First-principles data

* hexagonal Cu2 Ge1 La2 Sn1 (11-20) (P-6m2), film 8.8 angstroms in thickness: PBEsol (remark: doubtful) density of states N(E) averaged over approximately E_F ± 0.2 eV 0.512 states/eV per atom
* rhombohedral Br6 In2 Pb1 (R3), Zn_In defect (site 1 of 2), 1/8 substitution: r2SCAN unit cell dimension a 7.449 Å, cell parameter along the c axis 18.78 Å, average of the 6 shortest interatomic distances from the doping site 2.641 Å, relative change in volume per atom -2.099 %
* I1 La1 Tl1, Va_La^{0} defect in a sheet, calculated in a cell of 24 atoms: HSE06 (remark: doubtful: a hybrid seldom loses a moment, so this one has probably kept a false state from its start) calculated largest energy gap near the Fermi level 0.472 eV, calculated E_LUMO − E_HOMO 0.000 eV, total magnetic moment per cell 0.000 Bohr magnetons, largest local magnetic moment (spin contribution) 0.000 Bohr magnetons
* monoclinic As1 Ga2 In8 P3 Sb6 (Pm): r2SCAN cell volume per atom 30.4 Å3/atom
* monoclinic Ge11 Si1 (C2), As_Ge defect (site 1 of 6), 1/44 substitution: HSE06 calculated largest energy gap near the Fermi level 0.617 eV, calculated E_LUMO − E_HOMO 0.000 eV
* IrCuAl2 (Cmme), neutral Al-on-Ir antisite, 32-atom cell: vdW-DF-cx density of states N(E) averaged over approximately E_F ± 0.4 eV 0.243 states/eV per atom
* monoclinic Lu1 Nb1 O8 Sc1 Ta1 (P2): LDA (remark: doubtful: it includes the strain energy of another functional's geometry) mixing enthalpy with respect to P2 LuScTa2O8 and P2 LuScNb2O8 -0.626 meV per atom
* tetragonal B2 C1 Ni2 Sm1 (I4/mmm): r2SCAN calculated VBM–CBM gap 0.00 eV
* TaCr2 (Fd-3m), Sn substituting for Ta, 1 in 8: PBEsol density of states N(E) averaged over approximately E_F ± 0.4 eV 0.918 states/eV per atom
* tetragonal As4 Cd2 Ge1 Sn1 (I-4), Va_Cd^{0} defect (site 1 of 2), calculated in a cell of 32 atoms: BEEF-vdW calculated E_LUMO − E_HOMO 0.000 eV
* monoclinic C5 Zr6 (C2/m), Va_C^{0} defect (site 1 of 3), 33-site supercell, μ_C at the C-rich limit: HSE06 (remark: doubtful: it includes the strain energy of another functional's geometry) ΔE_f 2.45 eV
* orthorhombic K1 Nb1 O3 (Amm2), Ge_Nb defect, 1/8 substitution: MACE-MPA-0 (machine-learned potential) ΔE_sub 5.49 eV
* monoclinic Cd1 In2 S2 Se2 (C2), Pb_In defect (site 1 of 2), 1/10 substitution: HSE06 ΔE_sub 1.67 eV
* YbMn2Ge2 (I4/mmm), neutral Ge vacancy, 25-atom cell, from the pure elements: MACE-MPA-0 (machine-learned potential) ΔE_f 2.39 eV
* monoclinic S5 Se5 Ta2 W3 (Cm): rVV10 density of states N(E) averaged over approximately E_F ± 0.4 eV 0.278 states/eV per atom
* Ge1 Sb1 Ta1, slab model of the (100) surface, ~7 Å thick, indexed on the ordered crystal's axes, outermost Ta replaced by Nb: LDA work function φ 4.54 eV